Simulation summary

With HSE06-D3(BJ)//r2SCAN+rVV10 with a ωB97M-V cluster correction, we obtain for the etch step (*O)2Si(OH)2 + H2O(g) → (*O)Si(OH)3 + *OH (H2O breaking the Si-O back bond, with a neighbouring group of the surface as the proton's relay; once the site has reacted with 1 H2O) on α-cristobalite SiO2(101) slab terminated by 4.9 single Si–OH groups per nm² of surface (computational cell spanning 1.63 nm² in the surface plane) (remark: r2SCAN+rVV10 missed its lab check on barriers; a higher saddle may lie on the way) an activation barrier (from the adsorbed state) of 2.10 eV, a transition-state energy (relative to the separated reactants) of 1.42 eV and a reverse barrier of 1.49 eV.